Relaxed structures from a DFT study of Al(CH3)3 adsorbed on Rh(211) precovered with 5.6 Al per nm²

They can include metastable forms and reference structures, such as a clean host or a free molecule. Learned potentials proposed many of the starting structures, and made any amorphous part.

A slab (Al7C3H9Rh72), relaxed in rev-vdW-DF2 with the first 36 atoms held:
91
Lattice="10.4379 0 0 -2.0876 10.227 0 0 0 27.5" pbc="T T F"
Rh 9.394 0.852 6
Rh 7.307 2.557 6
Rh 5.219 4.261 6
Rh 3.131 5.966 6
Rh 1.044 7.67 6
Rh -1.044 9.375 6
Rh 3.479 0 6.778
Rh 1.392 1.704 6.778
Rh -0.696 3.409 6.778
Rh 7.654 5.114 6.778
Rh 5.567 6.818 6.778
Rh 3.479 8.523 6.778
Rh 5.915 0.852 7.556
Rh 3.827 2.557 7.556
Rh 1.74 4.261 7.556
Rh -0.348 5.966 7.556
Rh 8.002 7.67 7.556
Rh 5.915 9.375 7.556
Rh 0 0 8.334
Rh 8.35 1.704 8.334
Rh 6.263 3.409 8.334
Rh 4.175 5.114 8.334
Rh 2.088 6.818 8.334
Rh 0 8.523 8.334
Rh 2.436 0.852 9.112
Rh 0.348 2.557 9.112
Rh 8.698 4.261 9.112
Rh 6.611 5.966 9.112
Rh 4.523 7.67 9.112
Rh 2.436 9.375 9.112
Rh 6.959 0 9.89
Rh 4.871 1.704 9.89
Rh 2.783 3.409 9.89
Rh 0.696 5.114 9.89
Rh -1.392 6.818 9.89
Rh 6.959 8.523 9.89
Rh 9.387 0.843 10.588
Rh 7.301 2.548 10.589
Rh 5.209 4.253 10.594
Rh 3.121 5.953 10.6
Rh 1.038 7.659 10.594
Rh -1.051 9.367 10.589
Rh 1.38 1.693 11.443
Rh 9.733 3.395 11.443
Rh 7.644 5.099 11.441
Rh 5.557 6.807 11.443
Rh 3.471 8.511 11.443
Rh 1.38 10.214 11.441
Rh 5.901 0.859 12.221
Rh 3.808 2.553 12.213
Rh -0.348 5.947 12.213
Rh 8.012 7.658 12.221
Rh 5.911 9.37 12.195
Rh 1.727 4.246 12.279
Rh 8.345 1.702 12.933
Rh 6.258 3.413 12.921
Rh 4.169 5.114 12.928
Rh 2.09 6.812 12.928
Rh 0.005 8.518 12.922
Rh 8.349 10.222 12.933
Rh 2.406 0.81 13.781
Rh 0.299 2.497 13.838
Rh 8.663 4.224 13.781
Rh 6.595 5.966 13.813
Rh 4.502 7.644 13.85
Rh 2.438 9.36 13.813
Rh 6.954 8.535 14.504
Rh 4.884 10.225 14.504
Rh 4.899 1.716 14.556
Rh -1.386 6.848 14.556
Rh 2.857 3.373 14.736
Rh 0.646 5.179 14.736
Al 5.235 4.267 15.047
Al 1.047 7.687 15.047
Al 9.326 0.769 15.09
Al 7.247 2.474 15.067
Al 3.048 5.864 15.053
Al -1.113 9.3 15.067
Al 0.812 3.125 16.125
H 4.377 1.439 16.36
C 3.429 2.105 16.398
C -0.71 5.485 16.398
H 8.887 6.282 16.362
H 2.669 1.356 16.665
H 9.144 4.59 16.664
H 3.638 2.751 17.264
H -0.119 5.816 17.265
C 0.498 2.743 18.03
H 0.811 1.722 18.299
H -0.565 2.845 18.295
H 1.069 3.445 18.66

A slab (Al7C3H9Rh72), relaxed in rev-vdW-DF2 with the first 36 atoms held:
91
Lattice="10.4379 0 0 -2.0876 10.227 0 0 0 27.5" pbc="T T F"
Rh 9.394 0.852 6
Rh 7.307 2.557 6
Rh 5.219 4.261 6
Rh 3.131 5.966 6
Rh 1.044 7.67 6
Rh -1.044 9.375 6
Rh 3.479 0 6.778
Rh 1.392 1.704 6.778
Rh -0.696 3.409 6.778
Rh 7.654 5.114 6.778
Rh 5.567 6.818 6.778
Rh 3.479 8.523 6.778
Rh 5.915 0.852 7.556
Rh 3.827 2.557 7.556
Rh 1.74 4.261 7.556
Rh -0.348 5.966 7.556
Rh 8.002 7.67 7.556
Rh 5.915 9.375 7.556
Rh 0 0 8.334
Rh 8.35 1.704 8.334
Rh 6.263 3.409 8.334
Rh 4.175 5.114 8.334
Rh 2.088 6.818 8.334
Rh 0 8.523 8.334
Rh 2.436 0.852 9.112
Rh 0.348 2.557 9.112
Rh 8.698 4.261 9.112
Rh 6.611 5.966 9.112
Rh 4.523 7.67 9.112
Rh 2.436 9.375 9.112
Rh 6.959 0 9.89
Rh 4.871 1.704 9.89
Rh 2.783 3.409 9.89
Rh 0.696 5.114 9.89
Rh -1.392 6.818 9.89
Rh 6.959 8.523 9.89
Rh 9.389 0.846 10.591
Rh 7.303 2.55 10.59
Rh 5.21 4.25 10.592
Rh 3.119 5.95 10.604
Rh 1.035 7.659 10.592
Rh -1.05 9.37 10.59
Rh 7.64 5.096 11.448
Rh 5.554 6.803 11.441
Rh 3.467 8.507 11.441
Rh 1.377 10.209 11.448
Rh 1.38 1.696 11.452
Rh 9.736 3.396 11.452
Rh 5.91 0.848 12.193
Rh 3.817 2.548 12.218
Rh -0.355 5.954 12.218
Rh 8 7.665 12.193
Rh 5.912 9.371 12.185
Rh 1.725 4.243 12.282
Rh 10.435 0.002 12.94
Rh 8.353 1.702 12.94
Rh 6.261 3.407 12.928
Rh 4.173 5.096 12.924
Rh 2.071 6.812 12.924
Rh -0.001 8.52 12.928
Rh 2.417 0.822 13.801
Rh 0.322 2.525 13.817
Rh 8.673 4.237 13.801
Rh 6.587 5.948 13.838
Rh 4.513 7.658 13.821
Rh 2.422 9.348 13.838
Rh 4.905 1.693 14.492
Rh 9.028 6.849 14.493
Rh 6.947 8.524 14.494
Rh 4.875 10.216 14.494
Rh 2.827 3.38 14.779
Rh 0.658 5.15 14.78
Al 3.103 5.932 14.976
Al 9.323 0.765 15.088
Al 7.241 2.459 15.074
Al 5.191 4.191 15.06
Al 0.98 7.629 15.06
Al -1.126 9.291 15.074
H 2.58 1.331 16.267
H 9.138 4.489 16.267
C 2.516 2.318 16.752
Al 1.786 4.319 16.792
C -0.321 4.634 16.75
H 1.563 2.224 17.328
H -0.219 3.685 17.332
H 3.346 2.406 17.467
H -0.406 5.468 17.461
C 2.362 5.028 18.531
H 3.455 4.971 18.649
H 2.07 6.083 18.654
H 1.914 4.466 19.367

A slab (Al6Rh72), relaxed in rev-vdW-DF2 with the first 36 atoms held:
78
Lattice="10.4379 0 0 -2.0876 10.227 0 0 0 27.5" pbc="T T F"
Rh 9.394 0.852 6
Rh 7.307 2.557 6
Rh 5.219 4.261 6
Rh 3.131 5.966 6
Rh 1.044 7.67 6
Rh -1.044 9.375 6
Rh 3.479 0 6.778
Rh 1.392 1.704 6.778
Rh -0.696 3.409 6.778
Rh 7.654 5.114 6.778
Rh 5.567 6.818 6.778
Rh 3.479 8.523 6.778
Rh 5.915 0.852 7.556
Rh 3.827 2.557 7.556
Rh 1.74 4.261 7.556
Rh -0.348 5.966 7.556
Rh 8.002 7.67 7.556
Rh 5.915 9.375 7.556
Rh 0 0 8.334
Rh 8.35 1.704 8.334
Rh 6.263 3.409 8.334
Rh 4.175 5.114 8.334
Rh 2.088 6.818 8.334
Rh 0 8.523 8.334
Rh 2.436 0.852 9.112
Rh 0.348 2.557 9.112
Rh 8.698 4.261 9.112
Rh 6.611 5.966 9.112
Rh 4.523 7.67 9.112
Rh 2.436 9.375 9.112
Rh 6.959 0 9.89
Rh 4.871 1.704 9.89
Rh 2.783 3.409 9.89
Rh 0.696 5.114 9.89
Rh -1.392 6.818 9.89
Rh 6.959 8.523 9.89
Rh 9.388 0.845 10.596
Rh 7.301 2.55 10.595
Rh 5.213 4.254 10.595
Rh 3.125 5.958 10.596
Rh 1.038 7.663 10.595
Rh -1.05 9.368 10.595
Rh 1.377 1.687 11.455
Rh 9.727 3.391 11.455
Rh 7.64 5.096 11.455
Rh 5.552 6.8 11.455
Rh 3.465 8.505 11.455
Rh 1.377 10.209 11.455
Rh 5.909 0.845 12.198
Rh 3.822 2.55 12.198
Rh 1.734 4.254 12.198
Rh -0.354 5.959 12.198
Rh 7.997 7.663 12.198
Rh 5.909 9.368 12.198
Rh 8.349 1.702 12.939
Rh 6.261 3.407 12.938
Rh 4.174 5.111 12.938
Rh 2.085 6.816 12.938
Rh -0.002 8.521 12.938
Rh 8.349 10.225 12.939
Rh 2.413 0.826 13.844
Rh 0.326 2.53 13.844
Rh 8.677 4.235 13.844
Rh 6.59 5.94 13.844
Rh 4.502 7.644 13.845
Rh 2.414 9.349 13.844
Rh 6.96 0.002 14.506
Rh 4.872 1.706 14.505
Rh 2.785 3.411 14.503
Rh 0.697 5.115 14.504
Rh -1.39 6.82 14.505
Rh 6.96 8.525 14.505
Al 9.326 0.769 15.083
Al 7.238 2.473 15.082
Al 5.151 4.177 15.082
Al 3.062 5.88 15.082
Al 0.975 7.586 15.082
Al -1.112 9.291 15.083
